First-principles data

According to one-shot HSE06 on r²SCAN+rVV10 orbitals and geometries, a freestanding (010)-oriented ZrO2 thin film 6 cation layers thick, cut from the ferroelectric orthorhombic Pca2_1 phase (polar axis c, 2×1 cell, bare, doped with 1 Ge for Zr per 54 Å² cell, dopants in the middle layers) (remark: not checked against measurements; the k-mesh can miss a band edge) has an ionisation energy (face with the higher vacuum level) of 8.81 eV, an ionisation energy (face with the lower vacuum level) of 8.62 eV, an electron affinity (face with the higher vacuum level) of 3.87 eV, an electron affinity (face with the lower vacuum level) of 3.68 eV and a theoretical band gap (counting any surface states) of 4.93 eV. At the DD-PBE0 on HSE06 geometries level, Hf on Al's site next to Ti on Al's site in wurtzite AlN (space group P63mc) (charge -1, spin 3/2, about C1 symmetry, nucleus: Al with 4 N at 1.82 to 1.91 Å, 3.12 Å from the atom with the most spin) (remark: the ground state is unsure; the isotropic part lacks core polarization) shows an isotropic ²⁷Al hyperfine coupling a of 12.2 MHz and an axial ²⁷Al hyperfine coupling b (A∥ = a + 2b) of 0.72 MHz. At the transition-state theory on ωB97M-V//PBE0-D3(BJ) with Lindemann falloff level, the gas-phase reaction Zn(C2H5)2 → ZnH(C2H5) + C2H4 (remark: this method missed its lab check on main-group rates) shows a log10 of the rate constant in s⁻¹ (300 °C, in 100 Pa of N2) of -4.8. At the HSE06 hybrid DFT level, Pd(Ge) in germanium-I (net spin 1 μB at charge +1 and 0 μB at charge 0) (remark: the spin is unsure) shows a mass-weighted displacement ΔQ between the charge states (+1/0) of 3.09 amu^½ Å and a largest displacement of an atom between the charge states (+1/0) of 0.12 Å. At the HSE06 hybrid DFT level, the (Zr(Hf)–Si(Hf)) defect complex in baddeleyite-type hafnia (charge -1, spin 1/2, about C1 symmetry, nucleus: Zr with 7 O at 2.09 to 2.22 Å, part of the defect, 3.33 Å from the atom with the most spin) (remark: the isotropic part is numerically unsure by about 3 MHz; the isotropic part lacks core polarization) shows an isotropic ⁹¹Zr hyperfine coupling a of 2.73 MHz. At the rev-vdW-DF2 level, HCOOH* → CHOH* + O* on Ir(111) with 2.5 Me-amd per nm² (1.61 nm² cell, Me-amd: N,N'-dimethylacetamidinate) (remark: not checked against measurements) shows a reaction energy (each species adsorbed separately) of 0.41 eV. According to optB88-vdW//rev-vdW-DF2, the reaction SiH3Cl* → SiH2Cl* + H* on Si-terminated PtSi(011) (axes b < a < c) precovered with 3.8 CH3 per nm² (1.58 nm² cell) (remark: the same calculation in rev-vdW-DF2 missed its lab check on clean surfaces' barriers) has an activation barrier from the adsorbed reactant of 0.31 eV and a reverse activation barrier from the separately adsorbed products of 1.53 eV. At the HSE06 at r²SCAN's lattice level, the (Li(Ga)–F(N)) defect complex in wurtzite gallium nitride (space group P63mc, hexagonal) (charge 0, Cs symmetry, local vibrational mode: the 2nd highest of 6, mostly of atoms other than the defect's Li and F) (remark: may lie within the host's longitudinal optical band) shows a harmonic wavenumber (72-site cell, one k-point) of 764 cm-1. At the HSE06 hybrid DFT level, HfO2 with the monoclinic P21/c structure and dual cation substitution by La (12.5%) and Mo (6.25%) (stress-free, one quasi-random Hf26La4Mo2O64 cell) (remark: the monoclinic phase is strongly distorted) shows a mean static permittivity (at fixed strain) of 25.1, a lowest principal static permittivity (at fixed strain) of 17.9, a middle principal static permittivity (at fixed strain) of 27.3 and a highest principal static permittivity (at fixed strain) of 30.1. According to HSE06 on r²SCAN geometries, a Ga atom (bonded to 4 O; 2.64 Å from the defect) at an O vacancy holding two H (charge 0; as two H on metals; the missing O was bonded to 1 In, 1 Ga and 1 Zn; nearest metals Ga at 1.7 Å, Zn at 2.1 Å, In at 2.3 Å, Ga at 3.3 Å and Ga at 3.7 Å) in amorphous 1:4:1 indium-gallium-zinc oxide (remark: such values missed their lab check; a learned potential made the glass) has a quadrupole coupling C_Q of ⁷¹Ga of -13.9 MHz. At the HSE06-D3(BJ)//r²SCAN+rVV10 level, the reaction O-SiH2(NHtBu)* + O3 → O-SiH(NHtBu)(OOOH)* (oxidant's insertion; following O-H* + SiH2(NHtBu)2 → O-SiH2(NHtBu)* + tBuNH2; the grafted Si is bonded to one O of the surface) on silanol-terminated SiO2(101) in the α-cristobalite structure, αOH = 4.9 OH/nm² (single silanols only) (1.63 nm² cell) (remark: not checked against measurements) shows an adsorption energy before reaction (negative if bound) of -0.21 eV, a reaction energy (from the separated reactants to the product) of -3.74 eV and a reaction energy (from the separated reactants to the product, at the best site found) of -3.93 eV. According to r²SCAN ΔSCF on r²SCAN+rVV10 geometries, an O atom (in C3H7O; bonded to C, and to 3 Ta of the surface) of reacted iPrOH (split into C3H7O (on Ta) and H (on Ta)) on bare θ-TaN(0001), ending in Ta (coverage 1.12 per nm²) (remark: its lab check passed, but had no case like this; the surface is metastable, as it has a lower form; other products may be lower) has a core-level O 1s binding energy (from the Fermi level, calibrated to one measured line) of 532.45 eV. According to HSE06 hybrid DFT, Ni on Si's site near the interface of pseudomorphic Si0.75Ge0.25 on Si(001) (1.9 Å into the Si from interface 1, at a site bonded to 4 Si) (remark: one site in one model) has a net spin moment (charge state -2) of 2 μB, a length of the Ni atom's shortest bond, to Si (charge state -2) of 2.240 Å, an intrinsic atomic orbital (IAO) charge of the Ni atom (charge state -2) of 0.57 e and a largest Hirshfeld spin of one atom, on Ni (charge state -2) of 1.04 μB. According to DD-RSH-CAM, Bi(Li) in ferroelectric lithium tantalate (space group R3c, rhombohedral) (remark: this charge state isn't settled) has a distance from the Bi atom to its nearest neighbour, O (charge +4) of 2.03 Å, a displacement of the Bi atom from the lattice site (charge +4) of 0.06 Å, a distance from the Bi atom to its nearest neighbour, O (charge +2) of 2.24 Å and a displacement of the Bi atom from the lattice site (charge +2) of 0.26 Å. At the r²SCAN+rVV10 level, the reaction O-H* + O-Ta(NMe2)4* → (O)2Ta(NMe2)3* + HNMe2 (later ligand exchange; following O-H* + Ta(NMe2)5 → O-Ta(NMe2)4* + HNMe2; the grafted Ta is bonded to two O of the surface) on hydroxylated m-ZrO2(001) surface with 7.5 nm⁻² of bridging OH (1.07 nm² cell) (remark: charges from the smooth valence density) shows a Bader charge of the reacting Zr atom at the transition state of 2.66 e, a Bader charge of the reacting O atom at the transition state of -1.35 e, a Bader charge of the reacting H atom at the transition state of 0.62 e, a Bader charge of the reacting Ta atom at the transition state of 2.73 e and a Bader charge of the reacting N atom at the transition state of -1.26 e. At the r²SCAN with a full core hole level, an O atom (of a hydroxyl; neighbours Ga at 1.84 Å (which has 4 O), Zn at 2.03 Å (4 O); H at 0.987 Å; 0.99 Å from the defect) at interstitial H (charge +1; as a hydroxyl; nearest metals Zn at 2.3 Å, Zn at 2.4 Å, Zn at 2.4 Å, Ga at 2.6 Å and Zn at 3.1 Å) in a-GaZnO (Ga:Zn = 1:5) (1 eV broadening, energy scale calibrated to ZnO's measured peak) (remark: such values missed their lab check; a learned potential made the glass; includes a lasting rearrangement of the glass) shows an onset of the O K-edge absorption (where the cross-section reaches 0.25 Mb) of 533.82 eV, a centroid of the O K-edge absorption (over 528 to 548 eV) of 539.75 eV and a peak energy of the O K-edge absorption (the only peak) of 539.5 eV. At the r²SCAN on r²SCAN+rVV10 geometries level, a free-standing (101)-oriented anatase TiO2 film (I41/amd, 6 cation layers thick) (2×1 cell, bare, doped with 1 Ca for Ti and 1 O vacancy per 39 Å² cell, dopants in the outermost cation layer) (remark: the same calculation in r2SCAN+rVV10 missed its lab check) shows a segregation energy from the film's middle (negative if favorable) of -1.083 eV per Ca. According to HSE06 on r²SCAN+rVV10 geometries, AlN in the flat-layer P6_3/mmc-type hexagonal structure (planarity imposed), 33.3% of cation sites occupied by Y (clamped to the wurtzite phase's (0001) plane at +2% biaxial strain, one quasi-random Al32Y16N48 cell) (remark: not checked against measurements) has a highest filled level relative to the wurtzite film's (aligned at the anions) of 0.90 eV and a lowest empty level relative to the wurtzite film's (aligned at the anions) of -0.35 eV. According to LAK on r²SCAN geometries, an In atom (neighbours O at 2.04, 2.13, 2.15 and 2.21 Å; nearest metal In at 3.14 Å; 3.73 Å from the defect) with the most spin in its sphere at an O vacancy holding one H (charge 0; as H on metal; the missing O was bonded to 4 In; nearest metals In at 2.0 Å, In at 2.3 Å, In at 2.4 Å, Ga at 3.4 Å and Ga at 3.6 Å) in amorphous In-Ga oxide (In:Ga = 1:2) (remark: a learned potential made the glass; it may ionize in a larger cell; this form is never the stable one in HSE06) has a net s spin on the atom (in its PAW sphere) of 0.104 electrons, a net p spin on the atom (in its PAW sphere) of 0.015 electrons and a net d spin on the atom (in its PAW sphere) of -0.004 electrons. At the ωB97M-V//ωB97X-D3(BJ) level, Cr(C2H4)(CO)3⁻ formation from gaseous Cr(C2H4)(CO)4 by electron-induced dipolar dissociation with loss of CO⁺ (remark: not checked against measurements; the double hybrid and the other functionals disagree) shows a thermochemical threshold energy at 0 K of 14.23 eV. According to RPBE//rev-vdW-DF2, the reaction Rh(CH2CHCH2)3* → Rh(CH2CHCH2)2* + CH2CHCH2* on Rh(111) precovered with 3.8 I per nm² (1.57 nm² cell) (remark: only an estimate, as no saddle converged; the reactant is unbound in this method, so this means little) has an activation barrier from the adsorbed reactant of 0.36 eV. According to HSE06 hybrid DFT, Y on Zr's site next to a vacancy of O in HfZrO4 (space group Pc) (polar orthorhombic phase, Hf and Zr in alternate (001) planes, charge 0, spin 1/2, on the O site with 1 Hf and 2 Zr at a mean 2.11 Å, about C1 symmetry, nucleus: O with 2 Zr at 2.06 to 2.28 Å and 2 Hf at 2.13 to 2.25 Å, 5.48 Å from the atom with the most spin) has a net p spin on the atom (in its PAW sphere) of 0.007 electrons. At the HSE06 hybrid DFT level, V(Al) in theta-aluminum oxide (on the Al site with 4 O neighbours at a mean 1.77 Å, net spin 2 μB at charge -1 and 1 μB at charge -2, in a metastable form at charge -1) (remark: such values missed their lab check) shows an emission width at 0 K (electron capture at charge -1) of 0.74 eV. According to optB88-vdW//rev-vdW-DF2, MoBr4 on the Si-terminated (112) surface of tetragonal MoSi2 bearing 6.5 CH3 species per nm² (1.24 nm² cell) (remark: the same calculation in rev-vdW-DF2 missed its lab check on clean surfaces; the surface itself rearranges; the layer rearranges into a higher form than its reference, and a lower one may exist; an adsorbed state may be short-lived; it may split as it lands; the layer has a lower arrangement that the search missed; may include a further rebuilding of the surface; it binds differently on the clean surface) has a change in adsorption energy from the clean surface (positive if weaker) of 2.62 eV. According to HSE06 hybrid DFT, a vacancy of Zr in ZrSiO4 (space group I41/amd) (charge -1, spin 1/2, about C1 symmetry, nucleus: Si with 4 O at 1.61 to 1.70 Å, 1.7 Å from the atom with the most spin) (remark: this charge is never the stable one; the state is in doubt; the isotropic part lacks core polarization) has a principal ²⁹Si hyperfine value (smallest in size) of 30.8 MHz, a principal ²⁹Si hyperfine value (middle in size) of 33.5 MHz and a principal ²⁹Si hyperfine value (largest in size) of 34.3 MHz. At the BEEF-vdW on rev-vdW-DF2 geometries level, an ordered monolayer of the sulfonic acid C6H6O3S (R-SO3H → RSO3* + ½ H2, R = phenyl) on unmodified gold (111) (remark: this kind of calculation missed its lab check; without the herringbone reconstruction) shows a packing density with the lowest energy per molecule (out of 3.43, 3.92 and 4.58) of 4.58 molecules/nm². At the PBEsol on r²SCAN geometries level, Re(Si) in Ni2Si (dinickel silicide) (space group Pnma, orthorhombic) (rich limits set by the pure elements or spontaneous vacancies, ignoring other compounds) (remark: not checked against measurements) shows a solution energy (Ni-rich, Re from bulk Re) of 1.62 eV and a solution energy (Si-rich, Re from bulk Re) of 3.49 eV. At the CCSD(T)//ωB97X-D3(BJ) level, SiH(OCH3)3 + BH3 → SiH2(OCH3)2 + BH2OCH3 (gas-phase ligand exchange) (remark: not checked against measurements) shows an activation enthalpy at 298 K (from separated reactants, singlet path) of 0.6 kJ/mol. At the r²SCAN+rVV10 level, antipolar orthorhombic Pbca HfO2 with a tin cation fraction of 6.25% (clamped to the polar phase's (001) plane at 0% biaxial strain, in its own lowest orientation, one quasi-random Hf30Sn2O64 cell) shows a volume per cation site of 32.79 Å³ and a mean in-plane stress (positive if tensile) of -0.6 GPa. At the r²SCAN-D4//ωB97X-D3(BJ) level, the gas-phase dissociative ionization e⁻ + Hf(OMe)4(PMe3) → Hf(OMe)3(PMe3)⁺ + OCH3 + 2 e⁻ (remark: not checked against measurements) shows a thermochemical threshold energy at 0 K of 8.69 eV. At the DD-r²SCAN level, Bi(Y) in C-type yttria (on the Y site with 6 O neighbours at a mean 2.28 Å, net spin 1 μB at charge -3 and 0 μB at charge -4) (remark: one charge is never the lowest (negative U); it has rearranged away from the named sites; the same atoms are lower as another defect; such barriers missed their lab check, and real ones can be far lower) shows a classical capture barrier from the configuration-coordinate curves (electron capture at charge -3) of 0.01 eV and a Marcus capture barrier (electron capture at charge -3) of 0.01 eV. According to RPBE//rev-vdW-DF2, Cl loss from SiHCl3* to give SiHCl2* and Cl* on the Si-terminated (111) facet of NiSi2 already carrying 15.6 Si adatoms per nm² (1.15 nm² cell) (remark: the saddle is mainly another motion than the bond's breaking) has an energy of the transition state relative to the gas-phase reactant of 1.10 eV and an energy of the transition state less that on the clean surface, both relative to the gas of 0.00 eV.